Calculated properties

Hf₃La₂ in Cmcm by r2SCAN meta-GGA → magnetic moment per atom 0.00 μB per atom
NbTa₄C₅ in P3̄m1 by r2SCAN meta-GGA → incompressibility 333 GPa
BiGdO₃ in R3̄, neutral oxygen vacancy, under oxygen-rich conditions by r2SCAN meta-GGA → ΔEf 4.50 eV
ZrMgLa₂O₆ in P2₁/c by HSE06 hybrid DFT → average volume per atom 13.2 Å^3/atom
Ti₃HgS₄ in P2 by r2SCAN meta-GGA → average volume per atom 18.5 Å^3/atom
BeCu₇Sc₄ in P3̄m1, (101̄3) face by r2SCAN meta-GGA → specific surface energy 1.66 J/m²
Hg11RuTe4S8 in P1 by r2SCAN+rVV10 → elastic shear modulus 11 GPa, Young's modulus (Y) 31 GPa
Pd₁₅S₂ in R3̄ by r2SCAN meta-GGA → E_form -0.11 eV atom⁻¹